DFT results

Formula & System & Theory & Remark & Result \\
\hline
Cl at the Σ11 (113)[1-10] symmetric tilt grain boundary in fcc Rh & substituting for Rh, 8.35 solute atoms per nm² & r2SCAN & - & shortest Cl–Rh interatomic distance 2.32 angstrom; nearest-neighbour Cl–Cl spacing (minimum) 2.69 angstrom; Bader-analysis charge state of the chlorine solute (negative = electrons gained) -0.41 e; grain boundary expansion relative to the clean boundary, measured along the boundary normal 0.25 angstrom \\
amorphous AlOF (a-AlOF) & reaction Al* + 3 F* + SiBr4(g) → Al vacancy + AlF2Br(g) + SiFBr3(g) at a top Al atom (originally bonded to 4 F and 2 O), in a rebuilt form of the surface, 1.39 nm² cell & RPBE//r2SCAN+rVV10 & r2SCAN+rVV10 missed its lab check on which materials etch; one site of one small amorphous model & overall reaction energy per atom removed 2.78 eV \\
α-phase Al2O3(0001) surface after hydroxylation, with an areal density of bridging OH of 15.3 nm⁻² & reaction O-AlMe(OiPr)* + H2O → O-Al(OH)(OiPr)* + CH4 (co-reactant's ligand exchange; following O-H* + AlMe2(OiPr) → O-AlMe(OiPr)* + CH4; the grafted Al is bonded to one O and one OH of the surface), 1.37 nm² cell & r2SCAN+rVV10 & - & length of the newly formed Al-O bond in the product 1.74 angstrom \\
cubic In2O3 & titanium on the indium site adjacent to an indium vacancy defect (Ti_In–Vac_In), charge -1, spin 1/2, on the In site with 6 O at a mean 2.18 Å and the In site with 6 O at a mean 2.19 Å, about C1 symmetry, nucleus: In with 6 O at 2.11 to 2.23 Å, 2.23 Å from the atom with the most spin & PBEsol on HSE06 geometries & this charge is never the stable one; the isotropic part lacks core polarization & ¹¹⁵In isotropic hyperfine constant -126 MHz; axial component of the ¹¹⁵In hyperfine tensor, (A∥ − a_iso)/2 0.85 MHz \\